First-principles data

FeTl3 in P42/mnm by r²SCAN → magnetization M 0.7 μB per atom
LiNi<sub>5</sub>P in P4/mmm, #123, +3% [110] uniaxial strain by LDA → magnetization M 0.0 μB per atom
Co<sub>8</sub>Fe in I4/mmm, #139 by LDA → magnetization M 1.6 μB per atom
tetragonal As2 Pd1 U1 in P4/nmm by HSE06 → magnetization M 0.0 μB per atom